Task: estimate the optB86b-vdW result for BeS [P$\bar{3}$m1] (on the lattice of BeSe).
Answer: frequency of the lowest Γ-point optical mode (negative values denote imaginary frequencies) 159.9 cm⁻¹

Task: estimate the SevenNet-0 (machine-learned potential) result for MgSiSe$_3$ [R$\bar{3}$].
Answer: cell volume per atom 21.8 A^3/atom